DFT results

r²SCAN+U shifted to the HSE06 gap predicts that La2CoFeO6 (lanthanum cobalt iron oxide) (Fm-3m) has an onset of direct absorption at 10 per μm of 4.04 eV, a direct absorption at 589 nm of 0.00 per μm and an efficiency of an ideal solar cell 0.5 μm thick by direct absorption of 0.0 %.
r2SCAN predicts that intermetallic Hf3Mn2Zn (P4/mmm) has a sizes of spin moments (with spin-orbit coupling, Mn) of 3.01 μB and a net spin moment (with spin-orbit coupling) of 3.65 μB per formula unit.
r2SCAN gives LaZn (Cmcm) a width of hyperbolic range of 0.00 eV and a mean interband ε2 from 800 to 2500 nm of 43.
r2SCAN predicts that Pd3V2S8 (palladium vanadium sulfide) (Pbam) has a distance to the next valence band of 0.00 eV.
r2SCAN gives intermetallic Pd12Au3Ga (P4/mmm) an electrons per atom (filled shells, Pd 4d) of 9.3, a band centre from the Fermi level (filled shells, Pd 4d) of -2.40 eV, an electrons per atom (filled shells, Au 5d) of 9.7, a band centre from the Fermi level (filled shells, Au 5d) of -4.02 eV, an electrons per atom (filled shells, Ga 4s) of 1.2 and a band centre from the Fermi level (filled shells, Ga 4s) of -6.96 eV.
r²SCAN+rVV10 gives RbGdHgSe3 (rubidium gadolinium mercury selenide) (Cmcm) a formation energy of -1.42 eV per atom.
r²SCAN + spin-orbit coupling predicts that NaGaBr2 (sodium gallium bromide) (P4/mmm) has a valence spin splitting of 0.00 meV, a valence spin splitting coefficient α of 0.00 eV Å, a conduction spin splitting of 0.00 meV and a conduction spin splitting coefficient α of 0.00 eV Å.
r2SCAN predicts that Al2Ba3O5Cl2 (I2_13) has a volume of 19.3 Å³ per atom.
r2SCAN predicts that intermetallic MgPd4GaAl2 (R-3m) has a shear modulus of 49.0 GPa, a Young's modulus of 132 GPa, a Poisson ratio of 0.35, a density of 8.17 g/cm³, a hydrostatic bulk modulus of 148 GPa and a universal anisotropy index of 1.3.
r²SCAN shifted to the HSE06 gap gives Sm4Si2O7S3 (I4_1/amd) (remark: 4f levels left out) an onset of direct absorption at 1 per μm of 3.89 eV, a theoretical onset above band gap of 0.30 eV, an onset of direct absorption at 10 per μm of 4.34 eV, a direct absorption at 589 nm of 0.00 per μm and an efficiency of an ideal solar cell 0.5 μm thick by direct absorption of 0.2 %.
r2SCAN predicts that intermetallic NiIr3 (Pmmm) has a states at the Fermi level per eV per atom of its element (Ni 3d) of 0.97 and a states at the Fermi level per eV per atom of its element (Ir 5d) of 0.80.
r²SCAN+rVV10 gives BiI3 (P-31m) a quadrupole coupling size (I) of 710 MHz and a highest NQR line (I) of 213 MHz.